DFT results

With r2SCAN, we obtain for AuPd₂Sc (space group Pmmn) an EFG tensor eigenvalue Vzz for Au of 14.5 ×10²¹ V/m², an Au-site field-gradient asymmetry parameter of 0.14, an Au quadrupolar coupling magnitude of 192 MHz and a highest Au NQR frequency of 96.3 MHz.